Formula, Case, Method, Remark, Result
"near-interface Si vacancy, HfO2/SiO2 on (001) Si", "d = 4.4 Å into Si, interface 1, upper Si (001)/SiO2, 4 Si neighbours bonded to the site, EF = VBM(Si), referenced to Si", r²SCAN, one site in one model; the defect moves or rebonds away from this site; not checked against measurements, defect formation energy in charge state -2 5.04 eV
one F atom replacing one O atom in amorphous Ga-Zn oxide (Ga:Zn atomic ratio 1:1), "mean over 4 sites with 2 Ga around the defect's anion, Fermi level at the conduction band minimum, against ½F2 and ½O2", HSE, a learned potential made the glass; not checked against measurements, formation energy in charge state +1 0.13 eV
O_i near the a-HfO2/a-In2O3 interface, "1.0 Å into the amorphous In2O3 from interface 1, bonded to 1 Hf + 2 In at charge +2, bonded to 2 Hf + 2 In at charge -2, Fermi level at the VBM of amorphous In2O3, against O2 molecules", HSE, one site in one model; the defect moves or rebonds away from this site; not checked against measurements, defect formation energy in charge state +2 -1.66 eV
N on O's site near the interface of amorphous Al2O3 on amorphous InGaZn4O7, "1.0 Å into the amorphous InGaZn4O7 from interface 1, at a site bonded to 1 Al + 2 Ga + 1 Zn, Fermi level at the VBM of amorphous InGaZn4O7, against N2 molecules and O2 molecules", HSE, one site in one model; not checked against measurements, defect formation energy in charge state 0 4.40 eV; defect formation energy in charge state -1 5.65 eV
SiH2Cl adsorbed on Si-terminated CoSi2(111) precovered with 2.7 Me-amd per nm², "1.49 nm² cell, Me-amd: N,N'-dimethylacetamidinate", r2SCAN+rVV10//rev-vdW-DF2, the same calculation in rev-vdW-DF2 missed its lab check on clean surfaces; the layer has a lower arrangement that the search missed, "formation energy E_f with respect to gaseous SiH4, HCl and H2 -2.24 eV"
cyclic C(CH2CH3)CH(O)CHCHCH adsorbed on the Rh(100) surface, -, r2SCAN+rVV10//rev-vdW-DF2, the same calculation in rev-vdW-DF2 missed its lab check, "formation energy E_f with respect to gaseous CH4, H2O and H2 5.68 eV"
interstitial H in amorphous Sn-Zn oxide (Sn:Zn = 1:1), "mean over 7 sites with 1 Sn + 1 Zn around the site, Fermi level at the conduction band minimum, against ½H2", HSE, a learned potential made the glass; not checked against measurements, "defect formation energy for q = -1, with only the hydride counted at q = -1 1.18 eV"
adsorbed SiHCH3 on the silicon-terminated (210) surface of HfSi (indexed with b < c < a), -, rev-vdW-DF2, this method missed its lab check, "formation energy E_f with respect to gaseous CH4, SiH4 and H2 -0.54 eV"